{"compound": "rhombohedral ordered Mg0.2Hg0.6Zn0.2Te", "space_group": "R3m, rhombohedral", "method": "DFT-HSE06", "computed minimum direct band gap [eV]": 0.560}
{"compound": "ordered W0.5Mo0.5S1.5Se0.5", "system": "neutral sulfur on the tungsten site in a sheet, pure-element reservoirs, 36-atom supercell", "method": "DFT-PBEsol", "E_f [eV]": 5.7}
{"compound": "monoclinic KTeOF3", "space_group": "P21, monoclinic", "system": "substitutional bismuth on the tellurium site, 1 out of 4", "method": "rev-vdW-DF2", "total spin magnetic moment of the cell [μ_B]": 1.001, "maximum local spin moment [μ_B]": 0.712}
{"compound": "rhombohedral SrMg2Ag2Sn2", "space_group": "R-3m, rhombohedral", "system": "(10-10) facet, 6.8 Å slab", "method": "DFT-r2SCAN", "E_vac − EF [eV]": 3.9}
{"compound": "tetragonal Ca4Mg", "space_group": "I4/m, tetragonal", "system": "(001) facet, 10.0 Å slab", "method": "PET-OMat-S (machine-learned potential)", "surface energy per unit area [J/m^2]": 0.5}
{"compound": "tetragonal TaAu2Cu", "space_group": "P4mm, tetragonal", "system": "(110) facet, 4.1 Å slab", "method": "DFT-r2SCAN", "surface energy per unit area [J/m^2]": 1.6}
{"compound": "monoclinic BiSb3V4O16", "space_group": "P2, monoclinic", "method": "DFT-PBEsol", "remark": "doubtful: two programs disagree under PBEsol", "directionally averaged hole effective mass (harmonic mean) [m_e]": 2.088}
{"compound": "MgSc4Ag", "system": "(101) surface slab, approx. thickness 13 Å, Y instead of the outermost Sc", "method": "DFT-r2SCAN", "E_vac − EF [eV]": 3.0}
{"compound": "tetragonal ScPt2Zn", "space_group": "P4/mmm, tetragonal", "method": "DFT-PBEsol", "lowest optical phonon frequency at Γ (imaginary shown as negative) [1/cm]": 102.0}
{"compound": "B5PAs2Sb2", "space_group": "Imm2", "system": "neutral Sb vacancy (site 1 of 2), 50-atom cell, from the pure elements", "method": "MACE-MPA-0 (machine-learned potential)", "E_f [eV]": 2.8}
{"compound": "tetragonal HfTi2C3", "space_group": "I4/mmm, tetragonal", "method": "MACE-MPA-0 (machine-learned potential)", "lowest optical phonon frequency at Γ (imaginary shown as negative) [1/cm]": 172.3}
{"compound": "tetragonal Rb4OBr2", "space_group": "I4/mmm, tetragonal", "system": "(100) facet, 8.1 Å slab", "method": "LAK", "ionization energy [eV]": 2.2}
{"compound": "Ga3Al2As5", "space_group": "I-4m2", "system": "(100) surface, 4.0 Å film", "method": "HSE03", "computed E_gap [eV]": 2.3, "measured": "Al0.40Ga0.60As (alloy, F-43m): band gap 1.92 eV (film, 296 K, band-edge photoluminescence peak energy, composition by AES)"}
{"compound": "hexagonal Zr2Ge", "space_group": "P-62m, hexagonal", "method": "DFT-PBEsol", "volume per atom [Å^3/atom]": 20}
{"compound": "monoclinic Sn5Ge7", "space_group": "Cm, monoclinic", "system": "substitutional antimony on the tin site (site 2 of 5), 1 out of 10", "method": "DFT-r2SCAN", "density of electronic states g(E) within roughly 0.4 eV on either side of the Fermi level [states/eV per atom]": 0.196}
{"compound": "tetragonal BaPdTe", "space_group": "I41md, tetragonal", "system": "(110) facet, 11.4 Å slab", "method": "DFT-r2SCAN", "electron affinity [eV]": 2.7}